Computed values

With PET-OMat-S (machine-learned potential), we obtain for HfTi3WC5 in R3m an elastic modulus C44 of 191.9 GPa, a Poisson's ratio (Voigt–Reuss–Hill average) of 0.223, a polycrystalline P-wave velocity of 7.567 km/s, a polycrystalline transverse sound velocity of 4.518 km/s and a θD from elastic constants of 675.7 K.

With PET-OMAD-S (machine-learned potential), we obtain for Be2GeSiAs4 in P1, No. 1 a polycrystalline transverse sound velocity of 3.244 km/s and a θD from elastic constants of 399.4 K.

Calculations on Y6NiGe2 in P-62m, No. 189 (ε_biax = -2% in the (10-10) plane) with PBEsol yield a density of electronic states g(E) within roughly 0.2 eV on either side of the Fermi level of 1.301 states/eV per atom, a strain energy of 5.238 meV per atom and an average in-plane stress (tensile positive) of -1.856 GPa.

With HSE06, we obtain for Rb4ZrTiP4 in I222, No. 23 an enthalpy of formation of -0.76 eV per atom.

Calculations on Cu2ZrTe3 in P21/m with r²SCAN+D3(BJ) yield a mean distance between the Te site and its first-shell neighbors of 2.690 angstrom.

With r²SCAN, we obtain for In2Al3N4Sb in Imm2, No. 44 a mass density of 5.409 g cm⁻³, an average nearest-neighbor distance of 2.019 angstrom, a unit cell dimension a of 3.290 angstrom, a b of 17.71 angstrom, a c lattice constant of 5.147 angstrom and a mean bond length between the N site and its 4 nearest neighbours of 2.048 angstrom.

Calculations on BaGe2Te3 in P-3m1 with PBEsol yield an electron band mass of 0.21 m_0.

With PBEsol+SOC, we obtain for CsYMnCl6 in P312, No. 149 a maximum spin magnetic moment on a single atom of 4.444 Bohr magnetons and a maximum absolute m_orb over all atomic sites of 0.003 Bohr magnetons.